TaW$_{2}$Mo$_{5}$ (I4/mmm)
functional: LDA (VWN)
electronic density of states near the Fermi level (within about 0.2 eV): 0.504 states/eV per atom

WO3 (Pbcn), +1% uniaxial strain along [100]
functional: CHGNet 0.3.0 (machine-learned potential)
lowest optical phonon frequency at Γ (imaginary shown as negative): 23.57 cm-1